First-principles data

- Mg2Tl in P-62m: Ziman's formula (on r2SCAN's electron-phonon coupling, with PBEsol's spin-orbit correction) temperature coefficient of the phonon-limited resistivity at 300 K (r2SCAN, with any spin-orbit correction) 0.347 % per K
- B3 ZnO: r²SCAN κ_L along the highest-κ direction at 300 K (r2SCAN, BTE) 53.11 W m-1 K-1